TiNbWRu [Pmmm] | PBEsol | lowest Γ-point phonon frequency excluding acoustic modes (imaginary reported as negative): 160.4 cm^-1 | electron-phonon coupling constant λ: 0.305 | electronic mean free path at T = 300 K: 12.73 nm
Sn₂GeSi₉ [P3m1], +2.4% strain applied along the [0001] axis | PBEsol (remark: without LO-TO splitting) | highest optical phonon frequency at Γ: 465 cm^-1
LuInNb₂O₈ [Cm] | r²SCAN | average of the 6 shortest interatomic distances from the In site: 2.183 Å
Cs₃Au₃P₂ [R-3m] | PBEsol | average volume per atom: 30.9 Å3/atom
Ta2NbB6 [P6/mmm] | HSE06 | N(E) within ~0.2 eV of E_F: 0.279 states/eV per atom
CdSnN2 [I-42d] | PET-MAD-S 1.6 (machine-learned potential) | lowest Γ-point phonon frequency excluding acoustic modes (imaginary reported as negative): 102.8 cm^-1
Mo [R-3m] | r²SCAN | density: 9.996 g cm⁻³ | nearest-neighbor distance averaged over all atoms: 2.747 Å | length of lattice vector a: 2.747 Å | unit-cell edge length c: 21.96 Å | average of the 12 shortest interatomic distances from the Mo site: 2.828 Å; vs experiment: Mo (bcc, Im-3m): density = 10.2 g/cm³ (298 K)
YCuZn [Cmcm], on the lattice of YPdZn | PBEsol | N(E) within ~0.2 eV of E_F: 0.667 states/eV per atom | orientationally averaged unscreened plasma frequency: 4.381 eV | bulk resistivity × MFP, directional mean: 12.94 10⁻¹⁶ Ω m²
Sr₂IrRhN₂ [Pmmm] | PBEsol | lowest Γ-point phonon frequency excluding acoustic modes (imaginary reported as negative): 71.51 cm^-1
Ba₄Ge₃O₁₀ [I4/mmm] | LAK (remark: doubtful: it includes the strain energy of another functional's geometry) | heat of formation: -2.43 eV per atom
CaMgTl₂BrCl₅ [P1] | PBEsol | calculated minimum vertical band gap: 3.643 eV
MgAl₅ [P-6m2] | r²SCAN | average volume per atom: 16.9 Å3/atom
Y₂H₂O₂SeS [Pm], at the lattice parameters of In₂H₂O₂SeS | mBEEF | calculated band gap E_g: 2.88 eV
InAl2BN4 [P-42m], +3% biaxial strain in the (001) plane | HSE03 | calculated band gap E_g: 2.73 eV
LaYBi₂ [R-3m] | MACE-MPA-0 (machine-learned potential) | average volume per atom: 34.4 Å3/atom
VTa4MoC6 [P-3m1] | PBEsol | N(E) within ~0.4 eV of E_F: 0.423 states/eV per atom | shear modulus (VRH average): 218.8 GPa | Young's modulus E in the Hill approximation: 540.0 GPa | stiffness matrix element C11: 617.6 GPa | stiffness matrix element C12: 173.8 GPa | stiffness matrix element C13: 226.6 GPa
BaTiNb₂O₈ [P-3m1], uniaxial strain ∥ [11-20]: +3%, transverse dimensions constant | PBEsol (remark: without LO-TO splitting) | highest optical phonon frequency at Γ: 918 cm^-1
BeZnTe2 [R3m], +4.5% biaxial strain in the (0001) plane | PET-OMAD-S (machine-learned potential) | average volume per atom: 26.7 Å3/atom
CsSbCl₆ [R-3] | WC | average volume per atom: 30.6 Å3/atom
ZrAuZn4 [P6/mmm] | HSE06 | lowest Γ-point phonon frequency excluding acoustic modes (imaginary reported as negative): 62.72 cm^-1
Ge₂Si₂C [R3m], -1.2% (0001) biaxial strain | HSE06 | calculated band gap E_g: 0.00 eV
SrAg₄In [F-43m], at the lattice parameters of SrPt₄In | HISS+SOC | N(E) within ~0.2 eV of E_F: 0.375 states/eV per atom
BaLuO2Cl [P4mm], on the lattice of BaLaO2Cl | DD-r2SCANH | calculated minimum vertical band gap: 6.118 eV
ordered Ta₀.₅Nb₀.₅N [Pmm2] | HSE06 | calculated band gap E_g: 0.00 eV